First-principles data

- Ag-La-Y compound AgLaY (Cmcm, #63): hybrid DFT (HSE06) calculated bandgap energy 0.0 eV
- barium silver iodide BaAgI3 (C2/m, #12): HLE17 calculated bandgap energy 3.9 eV